Calculated properties

polar orthorhombic HfO2 in Pca21, silicon dopant on a hafnium site | DFT (r2SCAN) | nearest-neighbor Si-O distance (charge state 0) 1.77 Å | silicon displacement from the lattice site in the 0 charge state 0.27 Å | nearest-neighbor Si-O distance (charge state -1) 1.70 Å | silicon displacement from the lattice site in the -1 charge state 0.57 Å | nearest-neighbor Si-O distance (charge state -2) 1.76 Å | silicon displacement from the lattice site in the -2 charge state 0.49 Å
monoclinic ZrO2 in P21/c, Si on Zr's site | DD-RSH-CAM (remark: this charge state isn't settled) | nearest-neighbor Si-O distance (charge state +4) 1.67 Å | silicon displacement from the lattice site in the +4 charge state 0.59 Å | nearest-neighbor Si-O distance (charge state +3) 1.68 Å | silicon displacement from the lattice site in the +3 charge state 0.53 Å | nearest-neighbor Si-O distance (charge state +2) 1.63 Å | silicon displacement from the lattice site in the +2 charge state 0.20 Å
tetragonal PbTiO3, silicon dopant on a titanium site | DFT (r2SCAN) (remark: this charge state isn't settled) | nearest-neighbor Si-O distance (charge state +2) 1.65 Å | silicon displacement from the lattice site in the +2 charge state 0.03 Å
cubic Y2O3 in Ia-3, silicon dopant on an yttrium site, 24d Wyckoff site with 6 oxygen neighbors, average site–O distance 2.28 Å | DD-RSH-CAM (remark: this charge state isn't settled) | nearest-neighbor Si-O distance (charge state -3) 1.78 Å | silicon displacement from the lattice site in the -3 charge state 0.98 Å
α-SnO, silicon dopant on an oxygen site | r2SCAN+rVV10 | nearest-neighbor Si-O distance (charge state 0) 1.77 Å | silicon displacement from the lattice site in the 0 charge state 0.80 Å
cubic perovskite SrTiO3, silicon dopant on an oxygen site | hybrid DFT (HSE06) (remark: the perfect host is probably unstable at 0 K; this charge state isn't settled) | nearest-neighbor Si-O distance (charge state +6) 1.62 Å | silicon displacement from the lattice site in the +6 charge state 1.68 Å | nearest-neighbor Si-O distance (charge state +4) 1.66 Å | silicon displacement from the lattice site in the +4 charge state 0.92 Å
B-Ta2O5, silicon dopant on an oxygen site, 4e position, CN = 2 (Ta), average neighbour distance 1.91 Å | DD-RSH-CAM | nearest-neighbor Si-O distance (charge state -2) 1.75 Å | silicon displacement from the lattice site in the -2 charge state 1.47 Å
ordered Hf0.5Zr0.5O2 in P-1, silicon dopant on an oxygen site, ordered alloy, host site 2i (neighbors: 1 × Hf, 2 × Zr, 1 × O, ⟨d⟩ = 2.20 Å) | DD-RSH-CAM | nearest-neighbor Si-O distance (charge state +6) 1.68 Å | silicon displacement from the lattice site in the +6 charge state 1.99 Å | nearest-neighbor Si-O distance (charge state +4) 1.65 Å | silicon displacement from the lattice site in the +4 charge state 1.34 Å | nearest-neighbor Si-O distance (charge state +2) 1.69 Å | silicon displacement from the lattice site in the +2 charge state 1.43 Å
WO3 in P21/c, interstitial Si | hybrid DFT (HSE06) | nearest-neighbor Si-O distance (charge state +4) 1.66 Å
cubic Dy2O3, silicon interstitial defect | DD-RSH-CAM | nearest-neighbor Si-O distance (charge state +4) 1.61 Å | nearest-neighbor Si-O distance (charge state +2) 1.68 Å | nearest-neighbor Si-O distance (charge state 0) 1.69 Å
rhombohedral YOF, silicon dopant on an oxygen site | DFT (r2SCAN) (remark: this charge state isn't settled) | nearest-neighbor Si-O distance (charge state +6) 1.62 Å | silicon displacement from the lattice site in the +6 charge state 2.42 Å | nearest-neighbor Si-O distance (charge state +2) 1.79 Å | silicon displacement from the lattice site in the +2 charge state 1.74 Å | nearest-neighbor Si-O distance (charge state +1) 1.79 Å | silicon displacement from the lattice site in the +1 charge state 1.67 Å
alpha-Ga2O3 in R-3c, silicon dopant on an oxygen site | DFT (r2SCAN) | nearest-neighbor Si-O distance (charge state 0) 1.79 Å | silicon displacement from the lattice site in the 0 charge state 0.87 Å | nearest-neighbor Si-Ga distance (charge state -2) 2.15 Å | silicon displacement from the lattice site in the -2 charge state 0.06 Å